initially bare amorphous HfO2, after replacing 0.8 O per nm² by 2 F each, 1.20 nm² cell
functional: r2SCAN+rVV10
remark: from a provisional projection; one patch of a glass that a learned potential made
ICOHP(F-Hf), mean for added F bonded to 1 Hf: -7.20 eV
mean F-Hf bond order (ICOBI) for added F bonded to 1 Hf: 0.86